In2GaPAs2 (I-4m2) by DFT (PBE) => incompressibility 55 GPa
PdPt3SiGe3 (Pm) by MACE-MPA-0 (machine-learned potential) => incompressibility 144 GPa
hexagonal CdTe by BLYP => incompressibility 32 GPa [expt.: CdTe (phase not stated): bulk modulus 42.4 GPa (298 K, adiabatic, from measured elastic constants)]
Ag3Zn3Sn2 (Pmm2) by PET-OMat-S (machine-learned potential) => incompressibility 59 GPa
B2NP (P3m1) by PET-OMat-S (machine-learned potential) => incompressibility 210 GPa
rutile-type IrO2 by r2SCAN+D3(BJ)-ATM => incompressibility 303 GPa
Hf2TaNbC4 (C2/m) by PET-OMat-S (machine-learned potential) => incompressibility 263 GPa
zinc-blende MgO by WC => incompressibility 112 GPa [expt.: MgO (phase not stated): bulk modulus 165.6 GPa (100 K, isothermal)]